formula  symmetry  system  theory  remark  result
MoNi2Zn  P4/mmm, no. 123  (110) face, slab thickness = 5.6 Å  HSE06  -  calculated bandgap 0.0 eV
K2NiBr5  I4mm, no. 107  neutral H interstitial, 32-atom supercell, referenced to the pure elements  vdW-DF2  doubtful: it includes the strain energy of another functional's geometry  ΔEf 0.7 eV